compound	space group	system	method	remark	result
Sc$_{2}$GeO$_{5}$	#15	-2% uniaxial strain along [010]	DFT (PBEsol)	doubtful	directionally averaged hole effective mass (harmonic mean) 2.877 m_0
C$_{2}$H$_{6}$Zn	#14	-	rVV10	doubtful	directionally averaged hole effective mass (harmonic mean) 2.077 m_0
Al$_{2}$Se$_{3}$	#33	at 1.5 GPa	DFT (PBEsol)	-	directionally averaged hole effective mass (harmonic mean) 0.304 m_0
ordered PbS$_{0.4}$Se$_{0.2}$Te$_{0.4}$	#107	+0.8% biaxial strain in the (110) plane	LAK	-	directionally averaged hole effective mass (harmonic mean) 0.401 m_0; strain energy 1.025 meV per atom; mean biaxial stress (tension positive) 0.604 GPa
ordered Sc$_{0.5}$In$_{0.5}$N	#156	-	DFT (PBEsol)	-	directionally averaged hole effective mass (harmonic mean) 0.568 m_0
K$_{4}$InBrCl$_{4}$	#8	-1.2% biaxial strain in the (001) plane	AM05	-	directionally averaged hole effective mass (harmonic mean) 0.893 m_0
C$_{4}$H$_{8}$N$_{3}$O$_{4}$P	#1	-	TASK	doubtful	directionally averaged hole effective mass (harmonic mean) 5.656 m_0
Cs2AgIrCl6	Fm-3m, No. 225	-	MN15-L	-	directionally averaged hole effective mass (harmonic mean) 2.687 m_0